Simulation summary

According to r2SCAN on r2SCAN+rVV10 geometries, a C atom (in CH3N; bonded to 3 H and N) of the adsorbed product of the step NMe2* → NMe* + CH3* (earlier: NMe2 is adsorbed alone) on bare Cu(111) (coverage 1.14 per nm²) (remark: the product may have lower forms) has a Bader effective charge of carbon in the ground state of 0.42 e, a Bader charge of C with the core hole (hole charge included) of -0.73 e and an adsorbate Bader electron gain in the core-hole state (overstates charge transfer) of 0.61.
At the r2SCAN ΔSCF on r2SCAN+rVV10 geometries level, a Cl atom (in Cl4Ta; bonded to Ta, and to Zr of the surface; accepting an H bond from O; Cl-Ta 2.47 Å, Cl-surface Zr 2.68 Å) of the adsorbed product of the step O-H* + TaCl5 → O-TaCl4* + HCl on surface-hydroxylated m-ZrO2(-111) (4.5 OH_br/nm²) (areal coverage of 0.75 per square nanometer) (remark: not checked against measurements; the product may have lower forms) shows a core-level Cl 2p3/2 binding-energy shift relative to Cl bonded to Ta in gaseous TaCl5, a mean over 5 such atoms of -2.29 eV, a ΔEIS(Cl 2p3/2) relative to Cl bonded to Ta in gaseous TaCl5, averaged over 5 such Cl atoms of -1.24 eV and a chlorine 2p3/2 shift, final-state (screening) part, relative to Cl bonded to Ta in gaseous TaCl5, averaged over 5 such atoms of -1.05 eV.
According to r2SCAN+rVV10, a single Sb adatom on bare TiN(111), ending in Ti (remark: this method missed its lab check on barriers; the program warned about an electronic state; the slab's magnetism may be an artefact) has an activation energy for adatom hopping along the easiest direction of 0.140 eV.
At the LC-ωPBE-D3(BJ)/SMD//B3LYP-D4 with no outer waters and a literature proton hydration energy level, [TiCl(OH)3(H2O)2](aq) + e⁻ ⇌ [TiCl(OH)3(H2O)2]⁻(aq) (remark: the same calculation in ωB97M-V/SMD missed its lab check; the method's mean absolute error on like measurements is 0.44 V) shows an E° vs SHE of -0.74 V.
At the HSE06 on r2SCAN geometries level, a Zn atom (bonded to 4 O at 1.94 to 2.03 Å) (the lower in coupling of 2 such) in Ga-Zn-O in the amorphous phase (Ga:Zn at. ratio 1:2) (quenched, defect-free, sample ID 5) (remark: such values missed their lab check; a learned potential made the glass) shows a ⁶⁷Zn NMR quadrupolar coupling parameter C_Q of 18.3 MHz.
At the r2SCAN level, a Ga atom (with a share of the trapped electrons; neighbours O at 1.87, 1.94 and 1.99 Å; nearest metal Ga at 2.57 Å; 1.54 Å from the defect) at an O vacancy (charge 0; the missing O was bonded to 1 In and 2 Ga; nearest metals Ga at 1.4 Å, Ga at 1.5 Å, In at 3.3 Å, In at 3.4 Å and Ga at 3.5 Å) in amorphous In-Ga-Zn-O (In:Ga:Zn = 1:2:1) (remark: a learned potential made the glass; includes a lasting rearrangement of the glass) shows an additional s electron count in the atom's sphere compared with its defect-free value of 0.12.
At the TASK on r2SCAN geometries level, Zn2SnO4 (P4122) with Cl on 6.25% of the O sites (3.1×10²¹ cm⁻³) (periodic array of neutral dopants, site beside 3 Zn and 1 Sn, at the undoped r2SCAN lattice, no spin-orbit coupling) (remark: the same calculation in HSE06 missed its lab check) shows a calculated doping-induced change in the separation of the host-like conduction and valence band edges of -0.043 eV.
At the RPBE//rev-vdW-DF2 level, the reaction Si2Cl6* → 2 SiCl3* on Si-terminated CoSi2(111) precovered with 1.3 iPr-amd per nm² (1.49 nm² cell, iPr-amd: N,N'-diisopropylacetamidinate) (remark: only an estimate, as no saddle converged; the reactant is unbound in this method, so this means little) shows an activation barrier relative to the adsorbed reactant of 3.39 eV.